Simulation summary

The As–C complex (As_Ga–C_As) in GaAs (gallium arsenide) (energetically preferred configuration in each charge state) was studied in HSE06, where its relaxation volume of the defect with charge 0 equals -21.6 Å^3, its rate of change of formation energy with (001) in-plane biaxial tensile strain at charge 0 equals 112 meV/% and its formation energy change per unit tensile strain under [110] uniaxial stress, defect charge 0 equals 55 meV/%.

Within r²SCAN+rVV10, the PDMAT precursor on a clean Cu(100) surface (molecularly adsorbed at 0.99 per nm²) is found to have a surface distortion energy of 0.01 eV, an adsorbate preparation energy of 0.11 eV, an interaction energy between the distorted adsorbate and distorted surface of -1.36 eV and a nonlocal dispersion contribution to the adsorption energy of -0.92 eV.

K at the Si position (K_Si) in ZrSi2 (zirconium silicide) (Cmcm) (most favorable crystallographically distinct site, rich conditions limited only by the pure elements or spontaneous vacancies, no other intermetallics or compounds included) was studied in optB86b-vdW on r²SCAN geometries (remark: not checked against measurements), where its K impurity formation energy in the Zr-rich limit, referenced to bulk K equals 2.99 eV and its K impurity formation energy in the Si-rich limit, referenced to bulk K equals 3.99 eV.

Within HSE06 ΔSCF on r²SCAN+rVV10 geometries, a C atom (in C8H13Pt; bonded to H and 2 C; one of 2 alike) of reacted Pt(MeCp)Me3 (split into C8H13Pt (on Ga and N) and CH3 (on Ga)) on bare GaN(10-10) (coverage 1.01 per nm²) (remark: not checked against measurements; other products may be lower) is found to have a core-level C 1s binding-energy shift (relative to C bonded to H, 2 C and Pt in gaseous Pt(MeCp)Me3, a mean over 4 such atoms) of -0.33 eV.

A C atom (bonded to H and 2 C; one of 3 alike) of intact adsorbed pyridine on clean α-Al2O3(1-102) surface (adsorbed at a surface density of 0.82 × 10¹⁴ per cm²) was studied in PBEsol ΔSCF on r²SCAN+rVV10 geometries (remark: not checked against measurements), where its core-level C 1s binding-energy shift relative to C bonded to H and 2 C in gaseous pyridine, a mean over 3 such atoms equals 0.28 eV.

AlSb:Cd (F-43m, N_Cd = 5.4×10²⁰ cm⁻³, 3.12% of Al sites) (periodically arranged neutral impurities, cell dimensions from r2SCAN+rVV10 for the undoped crystal, no spin-orbit interaction) was studied in r²SCAN (remark: the same calculation in HSE06 missed its lab check), where its hole optical effective mass equals 0.428 m₀ and its bare plasma energy equals 1.31 eV.

Within B3LYP-D4/C-PCM, the first transition state of Si-O bond breaking in the wet etching of SiGe by aqueous HF2⁻ (cluster model Si(GeH3)3-OH) (3 further explicit waters, etchant at 1 mol/L, associative path; at this point: Si-F forms and 2 H transfers) is found to have a length of the Si–O bond to the leaving group of 1.716 Å, an absolute value of the imaginary frequency of 195 cm-1, a silicon–fluorine separation along the forming bond of 2.603 Å and a bond angle between the attacking and departing groups of 173 deg.

Within HSE06, a Ga vacancy near the interface between Al2SiO5 and GaN(0001) (depth 4.1 Å in GaN, interface 2 = N-polar (000-1) GaN meeting Al2SiO5, 4 N nearest neighbours) (remark: one site in one model; a metastable level; this method missed its lab check) is found to have a trap energy E_T − E_V for the +1/0 transition, with respect to the GaN valence band of 0.97 eV, a (+1/0) charge transition level below the CBM of GaN of 2.24 eV, a (+1/0) charge transition level above the VBM of amorphous Al2SiO5 of 1.92 eV and an E_C − E_t (+1/0, a-Al2SiO5) of 3.80 eV.

The band of the rock of CH3 bonded to N (the 3rd highest in wavenumber of 4 such; one mode per cell) at the reacting site before the step O-H* + O-SiMe2(NMe2)* → (O)2SiMe2* + HNMe2 (earlier: SiMe2(NMe2)2 binds at O-H and loses NMe2 as HNMe2) on amorphous InGaZnO4 with 6.9 OH per nm² (1.2 nm² cell) was studied in rev-vdW-DF2 (remark: such values missed their lab check in r2SCAN+rVV10; one small patch, and a learned potential made the glass), where its harm. freq. equals 1083 cm-1.

The C–Ge complex (C_Si–Ge_Si) in α-quartz SiO2 (net magnetization 1 μB (q = +1), 0 μB (q = 0)) was studied in DD-r²SCAN, where its (0/+1) charge transition level above the VBM equals 2.62 eV and its (0/+1) charge transition level below the CBM equals 7.96 eV.

Within rev-vdW-DF2, Pt(MeCp)Me3 adsorbed on bare Ni(111) (coverage 1.20 per nm², intact) (remark: partly dissociated, with a bond stretched by over 18%) is found to have a shortest interfacial Pt-Ni bond, adsorbate Pt to substrate Ni of 2.47 Å.

Within r²SCAN molecular dynamics, the recoil ejection of Ga from the surface of pristine In0.5Ga0.5As(110) (one run with a 11.49 eV kick on the Ga atom 0.84 Å under the highest atom, 3-fold Ga-As bonded to the surface, 50° from the outward normal at a random open azimuth, 1.46 nm² surface cell at 0 K) is found to have a pull-back force on Ga at 14.27 fs of 1.26 eV/Å, a pull-back force on Ga at 29.9 fs of 1.04 eV/Å, a pull-back force on Ga at 44.45 fs of 0.71 eV/Å, a pull-back force on Ga at 61.23 fs of 0.63 eV/Å, a pull-back force on Ga at 80.24 fs of 0.39 eV/Å and a pull-back force on Ga at 97.58 fs of 0.65 eV/Å.

Within HISS, Nb on In's site in zinc-blende InP (F-43m) (net spin 0 μB at charge +2 and 1 μB at charge +1) (remark: such values missed their lab check) is found to have a lattice relaxation energy in charge state +2, starting from the relaxed structure of charge state +1 of 0.21 eV, a Huang–Rhys factor S for relaxation in charge state +2 from the geometry of charge state +1 of 8.1, an effective harmonic phonon energy of the q = +2 potential energy curve in the +2/+1 configuration coordinate diagram of 24 meV, a lattice relaxation energy in charge state +1, starting from the relaxed structure of charge state +2 of 0.21 eV, a Huang–Rhys factor S for relaxation in charge state +1 from the geometry of charge state +2 of 8.0 and an effective harmonic phonon energy of the q = +1 potential energy curve in the +2/+1 configuration coordinate diagram of 25 meV.

Within r²SCAN, an O atom (neighbours Ga at 1.87 Å (which has 5 O), Zn at 2.02 Å (4 O), Ga at 2.10 Å (5 O), In at 2.25 Å (5 O)) in amorphous InGaZnO_x (In/Ga/Zn molar ratio 1/1/4) (quenched, defect-free, sample ID 6) (remark: not checked against measurements; a learned potential made the glass) is found to have an initial-state O 1s core-level binding energy shift relative to the O average in the defect-free film of -0.13 eV.

Within RPBE, an As dangling bond (backed by three Ga) near the interface of HfO2 on GaAs(110) (1.2 Å into the GaAs from interface 2, the lower (110) face of GaAs against HfO2, total charge 0, reaction: As• + H2O → As-OH + H) (remark: one path at one site in one model; the released atom ends up bonded, not free; an end point may not be fully relaxed; the path dips below its start; not checked against measurements) is found to have an energy change from the isolated neutral dangling bond and gaseous H2O to the initial state of 0.30 eV.

Within r²SCAN+rVV10, an unsupported (011) nanosheet comprising 8 cationic layers of m-Hf0.5Zr0.5O2 (P21/c) (Hf and Zr ordered in alternating planes, 3 × (O → 2 F) per face per 38 Å² surface cell) (remark: not checked against measurements) is found to have a bond length averaged over surface fluorine atoms attached to 1 cation of 1.88 Å, an average Bader charge q(F) at surface sites with 1 nearest-neighbour cation of -0.65 e, a mean bond length of surface fluorine with 2 cation neighbours of 2.16 Å, a mean Bader charge of 2-coordinate fluorine at the surface of -0.74 e, a mean bond length of surface fluorine with 3 cation neighbours of 2.25 Å and a mean Bader charge of 3-coordinate fluorine at the surface of -0.78 e.

the homogeneous gas-phase protolytic reaction between TiH(CH3)Cl2 and H2 producing TiH2(CH3)Cl and HCl was studied in collision-limit rate theory on PW6B95-D3(BJ)//ωB97X-D3(BJ) (remark: the same calculation in ωB97M-V missed its lab check on rates; no saddle was found, and the real rate may be far lower), where its log10 of an upper bound on the high-pressure-limit rate coefficient in cm³ molecule⁻¹ s⁻¹ at 100 °C equals -35.6, its log10 of an upper bound on the high-pressure-limit rate coefficient in cm³ molecule⁻¹ s⁻¹ at 200 °C equals -29.7, its log10 of an upper bound on the high-pressure-limit rate coefficient in cm³ molecule⁻¹ s⁻¹ at 300 °C equals -25.9 and its log10 of an upper bound on the high-pressure-limit rate coefficient in cm³ molecule⁻¹ s⁻¹ at 400 °C equals -23.2.

The Sc–Ti complex (Sc_Hf–Ti_Hf) in HfO2 (hafnium oxide) (Pca2_1) (charge 0, spin 1/2, about C1 symmetry, nucleus: Hf with 7 O at 2.03 to 2.26 Å, 4.65 Å from the atom with the most spin) was studied in HSE06 (remark: hardly checked against measurements for such a metal; a lower, rearranged state exists; the electron may be partly the host's own; the isotropic part lacks core polarization), where its isotropic component of the ¹⁷⁷Hf hyperfine tensor equals 3.03 MHz and its dipolar ¹⁷⁷Hf hyperfine coupling constant T (A∥ = a_iso + 2T) equals 0.87 MHz.

Within rev-vdW-DF2, the reaction 1/2 [RhCl(CO)2]2(g) + 1/4 [AlH(CH3)2]2(g) → Rh(s) + 1/2 Al(CH3)Cl2(g) + 2 CO(g) + 1/2 CH4(g) (remark: this method missed its lab check, putting depositions too far uphill) is found to have an electronic energy of reaction of 0.39 eV.

InAs:Sn (F-43m, N_Sn = 5.6×10²⁰ cm⁻³, 3.12% of As sites) (periodically repeated neutral dopants, r2SCAN+rVV10 lattice constants of the pristine host, site symmetry -43m) was studied in r²SCAN (remark: not checked against measurements), where its average Sn nearest-neighbor distance equals 2.728 Å, its magnitude of the Sn off-centring from the lattice site equals 0.00 Å and its mean undoped-host bond length at the substitution site equals 2.634 Å.

Within DD-PBE0 on HSE06 geometries, Cl on O's site next to N on O's site in monoclinic ZrO2 (P21/c) (charge +3, spin 1/2, on the O site with 3 Zr at a mean 2.09 Å and the O site with 3 Zr at a mean 2.09 Å, about C1 symmetry, nucleus: O with 3 Zr at 2.07 to 2.14 Å, 2.7 Å from the atom with the most spin) is found to have an a_iso(¹⁷O) of -9.01 MHz, a ¹⁷O dipolar hyperfine coupling T (A∥ = a_iso + 2T) of -5.06 MHz, a ¹⁷O quadrupole coupling constant of -0.98 MHz and a net spin within the atom's Voronoi cell of 0.029 electrons.

An O atom (bonded to 1 In and 3 Ga at 1.83 to 2.60 Å) in amorphous InGaO_x (In/Ga = 1/2) (quenched, defect-free, sample ID 4) was studied in r²SCAN with semicore states (remark: such values missed their lab check; a learned potential made the glass; the sign means little, as η is near 1), where its ¹⁷O C_Q equals 2.76 MHz.

the elementary step CH3C(CH)N* → CH3CN* + CH* over (Ni,Si)-terminated NiSi(010) indexed with b < a < c was studied in harmonic transition-state theory on RPBE//rev-vdW-DF2 (remark: the barrier may be too low, as DFT didn't follow the whole path), where its 200 °C forward rate constant, log10(k/s⁻¹) equals 0.0, its 300 °C forward rate constant, log10(k/s⁻¹) equals 2.3, its 400 °C forward rate constant, log10(k/s⁻¹) equals 3.9 and its log10 of the reverse rate coefficient in s⁻¹ per surface site at 300 °C, for unit coverages of the reacting species equals 0.3.

Within PBEsol (partly with r²SCAN force constants) + T-matrix and Boltzmann transport, an Al interstitial defect (Al_i) in 4H-SiC (P6_3mc) (4H host, 1×10²⁰ defects per cm³ in charge state +1, single-mode RTA at 300 K, scattering by free electrons and holes omitted) (remark: the same calculation in r2SCAN missed its lab check on dopants that give free carriers; the defect's scattering is probably a little low; from a small supercell, whose images affect the defect strongly) is found to have a 50% accumulation frequency of the lattice thermal conductivity of 2.6 THz and a phonon MFP Λ at κ_cum/κ_L = 50% of 1700 nm.